compound  space group  case  method  remark  theoretical decrease in band gap [eV]  valence band maximum relative to that of the perfect crystal [eV]  CBM shift relative to the perfect crystal [eV]
indium(III) antimonide (InSb)  F-43m  intrinsic-type stacking fault on the (111) plane, under 2% tensile biaxial strain in the plane, repeated every 52 Å  TASK on r2SCAN geometries  not checked against measurements  0.061  0.054  -0.007